Calculated properties

formula; theory; ETS − EIS, with the adsorbed reactant as initial state [eV]
PF* dissociation to F* and P* on the Mo(110) surface; RPBE//rev-vdW-DF2; 0.58